At the r2SCAN+rVV10 level, Pca2_1 HfO2:Ca with 3.12% Ca on the cation sublattice and 1.56% compensating plus 3.12% uncompensated V_O on the O sublattice (relaxed lattice parameters and positions (zero stress), one Hf31CaO61 SQS, no configurational averaging) shows a mean atomic charge of Ca from Bader analysis of 1.57 e, a mean atomic charge of Hf from Bader analysis of 2.65 e and a mean atomic charge of O from Bader analysis of -1.37 e.